Calculated properties

We ran DFT (PBE) on the (110) face of intermetallic TiTaRu2 (Fm-3m, cubic) (6.6 Å film) and found that its mean NN distance is 2.648 Å, its extent of the slab's atomic coordinates along the surface normal is 4.562 Å and its shortest nearest-neighbor distance is 2.580 Å. When the (100) surface of GaAl4Sb5 (Imm2) (8.7 Å film) is calculated with vdW-DF2, the conduction band minimum below the vacuum level is 3.90 eV. We ran DFT (PBE) on the (11-20) face of anti-CdI2-type Ti2O (4.5 Å film) and found that its mean NN distance is 1.989 Å, its extent of the slab's atomic coordinates along the surface normal is 2.819 Å and its shortest nearest-neighbor distance is 1.935 Å. We ran DFT (PBE) on CdHgS2 (cadmium mercury sulfide) (Pmn2_1, orthorhombic) and found that its V/N is 26.5 Å^3/atom. We ran rSCAN on the (001) face of HfO2 (hafnium oxide) (Pbca, orthorhombic) (15.3 Å film) and found that its ionisation energy is 7.64 eV. When Ge substituting for As in Cu3AsSe4 (I-42m) (1 in 4) is calculated with DFT (r2SCAN) (remark: doubtful: it includes the strain energy of another functional's geometry), the substitution energy E_sub is -1.03 eV. We ran DFT (PBEsol) on the (100) face of intermetallic CoNiCu (Imm2, orthorhombic) (3.7 Å film) and found that its work function φ is 4.51 eV. When the (11-20) face of Ca2NH (P-3m1, trigonal) (10.4 Å film) is calculated with DFT (LDA), the conduction band minimum below the vacuum level is 1.83 eV. When RhO2 (rhodium oxide) (P4_2/mnm, tetragonal) is calculated with DFT (PBEsol), the electronic DOS in a window of about ±0.2 eV centered on the Fermi energy is 0.611 states/eV per atom. We ran DFT (PBEsol) on MgSn2Zn9O12 (P31m) (remark: doubtful: the cell and its end members may not have kept one structure) and found that its E_mix (ref. MgZn3O4 and SnZn3O4, both P3m1) is 21.04 meV/atom. We ran HSE06@PBE on HfZrSe4 (hafnium zirconium selenide) (P2_1/m, monoclinic) and found that its calculated electronic band gap is 1.47 eV. We ran DFT (LDA) on the (001) face of Zr (Fm-3m, cubic) (4.5 Å film) and found that its work function φ is 4.34 eV. Experimentally, Zr (P63/mmc) has a work function of 4 eV (polycrystal, preferred literature value). When In substituting for Li in Li2Sn5 (P4/mbm) (1 in 8) is calculated with DFT (PBEsol) (remark: doubtful), the substitution energy E_sub is 1.16 eV. We ran DFT (PBE) on the (10-10) face of CV2 (P-3m1, trigonal) (5.0 Å film) and found that its work function φ is 2.85 eV. When the (100) face of YCuAsP (P4/nmm, tetragonal) (3.8 Å film) is calculated with DFT (PBEsol) (remark: doubtful), the work function φ is 4.35 eV. We ran DFT (LDA) on Sc2AlInN4 (Pmmm) and found that its calculated electronic band gap is 0.72 eV. When a neutral Ni vacancy in RuPd2NiGe2 (P-4m2) (24-atom cell) is calculated with DFT (PBEsol), the average outward relaxation of the first-neighbor shell around the defect is -0.138 Å and the greatest distance moved by any host atom is 0.345 Å. We ran r2SCANh on germanium at the antimony position in Al3As2Sb (P3m1, trigonal) (1 in 4) (remark: doubtful) and found that its calculated largest gap near E_F is 0.916 eV, its cell spin magnetic moment is 0.000 Bohr magnetons and its largest local spin magnetic moment μ_spin is 0.000 Bohr magnetons. When the (010) face of intermetallic CuAl3 (C2/m, monoclinic) (5.6 Å film) is calculated with DFT (r2SCAN), the E_surf is 1.07 J m-2. We ran DFT (r2SCAN) on Ti substituting for Ta (site 2 of 2) in Ta4NbC5 (C2/m) (1 in 12) and found that its substitution energy E_sub is -1.03 eV. We ran DFT (PBEsol) on an atomically thin sheet of SnPtSeS3 and found that its ionisation energy is 5.71 eV. We ran DFT (PBE) on Zn2HfGeO6 (R3, rhombohedral) and found that its electron effective mass m* is 0.30 m0. When the (10-10) face of Pb6S5Se (P-3m1, trigonal) (7.4 Å film) is calculated with DFT (PBE), the calculated electronic band gap is 1.00 eV. We ran DFT (PBE) on a film, in (100) orientation, of intermetallic TiPt (about 9 Å thick, with Ni for the outermost Pt) and found that its mean NN distance is 2.566 Å, its thickness d from the bottommost to the topmost atom is 6.726 Å and its shortest interatomic distance between a substituted site and the remainder of the film is 2.476 Å.